Within HSE06+D3, Ga6Al2Se5S3 in No. 156 (under 2 GPa) is found to have an atomic volume of 22.3 Å3/atom.
MgNa2SiSe4 in I-42m (on the lattice of MgAg2SiSe4) was studied in PBEsol (remark: doubtful), where its elastic stiffness c44 equals -111.4 GPa.
Within MACE-MPA-0 (machine-learned potential), AgTi4 in No. 166 is found to have a lowest zone-centre optic mode frequency (negative when imaginary) of 43.99 cm⁻¹.
Within BEEF-vdW, Co2Mo2Si3Ge in No. 99 is found to have a density of electronic states g(E) within roughly 0.2 eV on either side of the Fermi level of 0.853 states/eV per atom.
CuCd2ScTe4 in No. 121 was studied in PET-MAD-S 1.6 (machine-learned potential), where its K_0 equals 44 GPa.
Within rSCAN, Na2MgC2O6 in No. 148 is found to have an enthalpy of formation of -2.09 eV/atom.
AgCu3In3 in No. 107 was studied in PBEsol, where its density equals 8.996 g/cm^3 and its average nearest-neighbor distance equals 2.685 Å.
Mg3ZnAl2P2N8 in P1 was studied in PET-OMat-S (machine-learned potential), where its enthalpy of formation equals -0.99 eV/atom.
BaAu2 in P6/mmm was studied in MACE-MPA-0 (machine-learned potential), where its K_0 equals 43 GPa.
Within SevenNet-0 (machine-learned potential), W2AlC in No. 194 is found to have a K_0 of 197 GPa.
Cs2RbScF6 in No. 225 was studied in PBEsol, where its arithmetic mean of the Voigt and Reuss shear moduli equals 12.72 GPa, its VRH Young's modulus equals 33.94 GPa, its elastic stiffness c11 equals 73.36 GPa, its elastic stiffness c12 equals 14.54 GPa and its elastic stiffness c44 equals 6.68 GPa.
Ti4CoCu3 in No. 107 (-0.8% (001) biaxial strain) was studied in r²SCAN, where its atomic volume equals 13.8 Å3/atom.
TiMnPtZn in No. 119 was studied in MACE-MPA-0 (machine-learned potential) (remark: doubtful), where its Debye temperature (elastic) equals 269.8 K.
Within r²SCAN, parawollastonite-type cadmium metasilicate (uniaxially strained by +1% along [010]) (remark: without LO-TO splitting) is found to have a highest-frequency Γ mode without LO–TO splitting of 1112 cm⁻¹.
Within r²SCAN, MoAl2SbO8 in No. 65 (remark: not the ground state) is found to have an atomic volume of 10.1 Å3/atom.
UBi2O6 in No. 164 (+3% (0001) biaxial strain) was studied in r²SCAN, where its relative change in the (0001) interplanar spacing equals -2.972 %.
Within PBEsol, Cs2CeI6 in No. 225 is found to have a calculated E_g^dir of 0.812 eV.
ordered Hf0.5Zr0.5O2 in No. 88 (+0.5% (001) biaxial strain) was studied in PBEsol, where its unit-cell edge length a equals 5.074 Å, its lattice parameter c equals 10.29 Å, its density equals 8.371 g/cm^3, its average nearest-neighbor distance equals 2.064 Å, its shortest Hf–neighbor distance in the first coordination shell equals 2.061 Å and its d_max from Hf to its first coordination shell equals 2.061 Å.
Na2PdBr6 in R-3 was studied in HSE06+D3(BJ), where its calculated electronic band gap equals 1.73 eV.
ordered Sr0.75Ca0.25O in No. 221 was studied in r²SCAN, where its Hill-averaged Poisson ratio equals 0.232, its longitudinal sound velocity v_l (polycrystalline) equals 6.313 km/s, its polycrystalline transverse sound velocity equals 3.729 km/s and its Debye temperature (elastic) equals 483.2 K.
Within HSE12s, MnPd8 in I4/mmm (spins alternating (001) planes) (remark: doubtful: it includes the strain energy of another functional's geometry) is found to have an energy relative to the FM-initialized state of 288.9 meV per Mn atom.
Within SevenNet-l3i5 (machine-learned potential), NbPt in No. 129 is found to have an atomic volume of 17.0 Å3/atom.
SnPt3Te8 in No. 164 (+2% (0001) biaxial strain) was studied in SG4, where its density of electronic states g(E) within roughly 0.4 eV on either side of the Fermi level equals 0.399 states/eV per atom.
Within HSE06, HfTi5Sn2O in Cm is found to have a density of electronic states g(E) within roughly 0.2 eV on either side of the Fermi level of 0.562 states/eV per atom.
Sr2MgH6 in No. 164 was studied in mBEEF (remark: doubtful), where its harmonic mean of the directional hole effective masses equals 0.972 m_e.
Al2GeO2 in I4/mmm was studied in AM05, where its density of electronic states g(E) within roughly 0.2 eV on either side of the Fermi level equals 0.283 states/eV per atom.
MgZn3Se3Te in No. 38 was studied in HSEsol, where its calculated E_g^dir equals 2.085 eV and its harmonic mean of the directional hole effective masses equals 0.289 m_e.
BiSb3S3 in No. 166 was studied in rVV10, where its enthalpy of formation equals -0.29 eV/atom.
Within HSE06+D3, Al6Se5S in No. 156 (under 1.5 GPa) is found to have a calculated electronic band gap of 1.80 eV.
Ga5N2PAs2 in No. 160 (-2.4% (0001) biaxial strain) was studied in PET-OMat-S (machine-learned potential), where its energy difference ΔE with respect to the unstrained lattice equals 10.80 meV atom⁻¹ and its average of the two in-plane principal stresses (tension taken as positive) equals -4.102 GPa.
La2FeScSe6 in No. 225 (under 1 GPa) was studied in MS2, where its density of electronic states g(E) within roughly 0.2 eV on either side of the Fermi level equals 0.683 states/eV per atom, its spin polarization around the Fermi energy equals -72.06 % and its max. atomic spin moment m_s equals 0.665 μ_B.
CsCl-type CoSi in Pm-3m (spins alternating (111) planes) was studied in WC, where its calculated electronic band gap equals 0.00 eV.